- GaZnCuCo (P4mm): DFT (r2SCAN) Co–Ga nearest-neighbor distance 2.45 Å, Co–Zn nearest-neighbor distance 2.52 Å, Cu–Zn nearest-neighbor distance 2.54 Å
- Rh2Zr2Hf3 (C2/m): DFT (r2SCAN) volume per atom 20.4 Å3/atom
- CeB2C2 (P4/mbm): DFT (r2SCAN) logarithmic derivative of the magnetic moment with respect to volume 1.49, K 129 GPa
- NiMg3Si3 (C2/m): DFT (r2SCAN) volume per atom 16.6 Å3/atom
- Sc2Pd2Al3 (C2/m): DFT (r2SCAN) plasma frequency 3.93 eV, root-mean-square Fermi velocity 4.23 ×10⁵ m/s, λ × ρ0 15.2 ×10⁻¹⁶ Ω m², minimum plasma frequency 2.84 eV, maximum plasma frequency 4.50 eV, resistivity–mean free path product along the best axis 12.0 ×10⁻¹⁶ Ω m²
- C13H17N3OS (P-1): r2SCAN + spin-orbit coupling r2SCAN Eg w/ SOC 3.48 eV
- Mo2Se3S (P3m1): r2SCAN+rVV10 band-gap shift per unit pressure -21.8 meV/GPa, calculated hydrostatic deformation potential of the gap (dE_g/dlnV) 0.86 eV, calculated slope of the minimum direct gap vs. ln(V/V0) -1.31 eV, K 39.4 GPa
- C14H18Cl4MoN2 (C2/m): hybrid DFT (HSE06) calculated band gap 1.74 eV